Computed values

DFT-PBE predicts that Au3Pt5 (I4/mmm) has a formation energy of 0.06 eV/atom. PET-OMat-S (machine-learned potential) gives Fe3La4MnSi4 (I-42m) a formation energy of -0.56 eV/atom. DFT-PBE gives Ga4Al3InSb8 (P3m1) a formation energy of -0.14 eV/atom. PET-OMat-S (machine-learned potential) gives Ge3La2Ni3PdZn3 (P3m1) a formation energy of -0.48 eV/atom. MACE-MPA-0 (machine-learned potential) gives O8Si2SnTi (P3) a formation energy of -2.61 eV/atom. PBE+D3(BJ) gives 3C-SiC (F-43m) a formation energy of -0.33 eV/atom. Experimentally, it has a formation enthalpy of -62.7 kJ/mol (3C, 298 K). DFT-r2SCAN gives Mg2O4SnZn (P4/mmm) a formation energy of -1.84 eV/atom. MACE-MPA-0 (machine-learned potential) predicts that Ta4NbVN6 (P3) has a formation energy of -0.97 eV/atom. DFT-PBEsol gives MnP-type IrSi (Pnma) a formation energy of -0.73 eV/atom. As measured, it has a formation enthalpy of -134 kJ/mol (298 K). PET-OMat-S+D3(BJ) (machine-learned potential) gives a sheet of rhombohedral I3Sb (R-3) (1-layer-thick film) a formation energy of -0.60 eV/atom. DFT-PBEsol predicts that GeSi2N4 (P21/m) (remark: doubtful) has a formation energy of -0.82 eV/atom. MACE-MPA-0 (machine-learned potential) predicts that AlInO2S (P1) has a formation energy of -1.82 eV/atom. DFT-PBE predicts that GaInSb2 (P3m1) (remark: doubtful: it includes the strain energy of another functional's geometry) has a formation energy of -0.11 eV/atom. MACE-MPA-0 (machine-learned potential) predicts that LaNiZn (P-62m) has a formation energy of -0.39 eV/atom. PET-OMAD-S (machine-learned potential) gives Hf3N5Ti2 (Immm) a formation energy of -1.93 eV/atom. TPSS gives TiSi3C4 (P3m1) (remark: doubtful: it includes the strain energy of another functional's geometry) a formation energy of -0.26 eV/atom. r2SCAN+rVV10 predicts that wurtzite AlP has a formation energy of -0.73 eV/atom. Measurements on AlP (F-43m) find a formation enthalpy of -166.5 kJ/mol (single crystal, 298 K). DFT-PBE gives AlB3N4 (P-43m) a formation energy of -0.96 eV/atom. PBEsol+D3 gives CdGe2MgP4 (I-4) a formation energy of -0.20 eV/atom. DFT-PBEsol gives AgBrCl5Cs2In (I4mm) a formation energy of -1.42 eV/atom. MACE-MPA-0 (machine-learned potential) gives LuO3Y (R32) a formation energy of -3.74 eV/atom. SevenNet-0 (machine-learned potential) gives Ca4GeO2SnSr2 (Cmmm) a formation energy of -1.58 eV/atom. DFT-r2SCAN predicts that AlCdInTe4 (I-4) (remark: doubtful: it includes the strain energy of another functional's geometry) has a formation energy of -0.55 eV/atom. DFT (LDA) predicts that PtS4Sn (P2/m) (remark: doubtful: it includes the strain energy of another functional's geometry) has a formation energy of -0.55 eV/atom. DFT-r2SCAN gives Al2InN6Sc3 (Cm) a formation energy of -1.45 eV/atom. DFT-PBE gives AuIn4Pt (R-3m) a formation energy of -0.36 eV/atom. optB88-vdW gives Ge4Si5Sn3 (P31m) (remark: doubtful: it includes the strain energy of another functional's geometry) a formation energy of 0.14 eV/atom. PET-OMAD-S (machine-learned potential) predicts that CdSSe2Zn2 (Cm) has a formation energy of -0.67 eV/atom. DFT-PBE predicts that Cd4SSe2Te (Pmm2) has a formation energy of -0.57 eV/atom. DFT-PBE predicts that AsNiSe3 (C2/m) (remark: doubtful: it includes the strain energy of another functional's geometry) has a formation energy of -0.10 eV/atom. DFT-PBE gives GeSiTi (F222) a formation energy of -0.46 eV/atom. DFT-PBEsol gives CdO (F-43m) a formation energy of -1.00 eV/atom. As measured, CdO (monteponite, Fm-3m) has a formation enthalpy of -258.35 kJ/mol.